Simulation summary

tetragonal (P42/nmc) Hf0.5Zr0.5O2 co-doped with 12.5 at.% Sc and 6.25 at.% Mo (cation basis) (stress-free, one quasi-random Hf13Zr13Sc4Mo2O64 cell) was studied in r2SCAN+rVV10, where its effective coordination number of Sc equals 6.7, its mean bond length around Sc equals 2.174 Å, its effective coordination number of Hf equals 6.6, its mean bond length around Hf equals 2.134 Å, its effective coordination number of Zr equals 6.8 and its mean bond length around Zr equals 2.155 Å.

Pca2₁ Hf0.5Zr0.5O2 with Sc on 6.25% and P on 6.25% of the cation sites (stress-free, one quasi-random Hf14Zr14Sc2P2O64 cell) was studied in r2SCAN+rVV10, where its effective coordination number of Sc equals 6.2, its mean bond length around Sc equals 2.128 Å, its effective coordination number of Hf equals 6.5, its mean bond length around Hf equals 2.121 Å, its effective coordination number of Zr equals 6.5 and its mean bond length around Zr equals 2.137 Å.

Within r2SCAN+rVV10, antipolar orthorhombic (Pbca) HfO2 with Sc on 6.25% of the cation sites and compensating vacancies on 1.56% of the O sites (clamped to the polar phase's (111) plane at -2% biaxial strain, in its own lowest orientation, one quasi-random Hf30Sc2O63 cell) is found to have an effective coordination number of Sc of 6.3, a mean bond length around Sc of 2.123 Å, an effective coordination number of Hf of 6.8, a mean bond length around Hf of 2.118 Å, an effective coordination number of O of 3.4 and a mean bond length around O of 2.117 Å.